Computed values

At the r2SCAN+rVV10 level, Cu(111) on Ti2N(101) (anti-rutile structure) shows a work of separation of 2.84 J/m², a work of adhesion (at most twice the metal's surface energy) of 2.84 J/m², a contact angle of 57.7 degrees and a spacing of 2.06 Å.